First-principles data

According to r2SCAN+U, Mg3MnO4 (Pm-3m) has a B0 of 161 GPa. At the r2SCAN+rVV10 level, a (111)-oriented Y2Sc2O surface (P4/mmm) shows a surface energy σ of 1.4 J m-2. According to HSE06, Mg2ZnO3 (Pnma) has a theoretical minimum direct band gap of 4.46 eV. At the LDA level, TaPt27Au17B6 (P3m1) shows a shear modulus G of 52 GPa and a modulus of elasticity in tension of 145 GPa. At the derived from HSE06, and from the study of self-trapping (r2SCAN+rVV10, with the carrier's self-interaction removed), with any spin-orbit correction level, K2SbOF5 (P3_1) shows a theoretical band gap (including any spin-orbit correction) minus the self-trapped hole level depth of 1.99 eV. At the r2SCAN level, the (331) surface of NiRuP (F-43m) (no spin) shows a surface energy σ of 2.0 J m-2. At the r2SCAN level, a (010)-oriented YTcSi2 surface (Cmcm) shows a surface energy σ of 1.4 J m-2. According to r2SCAN, Ni7Si16H (R3m) (nonmagnetic calculation) has a cell volume per atom of 13 Å^3/atom. According to r2SCAN, MgHf(BO3)2 (R-3) has a magnetic moment per atom of 0.0 μB per atom. At the a learned potential, on slabs that it relaxed and DFT didn't level, Na2Zn11S12 (P-4m2) shows an average surface energy of the equilibrium crystal shape from slabs relaxed with a machine-learned potential rather than DFT of 0.54 J m-2, a percentage area of the dominant form in the equilibrium habit, from slabs optimised with a machine-learned interatomic potential and not DFT of 37 %, a flatness of the Wulff polyhedron based on surface slabs relaxed only with a machine-learned force field of 1.98, an equilibrium morphology elongation (slabs optimised with an ML potential, not with DFT) of 1 and an ECS sphericity from MLFF-relaxed slabs without DFT relaxation of 0.85. According to r2SCAN+U, Mn8AlSi15O40 (P1) has a formation energy of -2.8 eV per atom. According to r2SCAN+rVV10, a (11-21)-oriented Mg2Al2Si6C7O3 surface (P-3m1) (remark: may be polar) has a surface energy σ of 3.0 J m-2. According to r2SCAN+rVV10, Ag2S3 (Fdd2) has a mass density of 4.64 g/cc, an energy relative to competing phases of 113 meV per atom and a crystal binding energy relative to isolated atoms of 3.10 eV per atom. According to r2SCAN, In8Ga3N11 (Cmc2_1) has a formation energy of -0.2 eV per atom. According to r2SCAN, the (130) surface of Zr3GaO (Cmcm) has a ΔE_F* (r2SCAN) of -2.96 eV. At the HSE06 level, SrCa2WO6 (R3) shows a static k value of 17.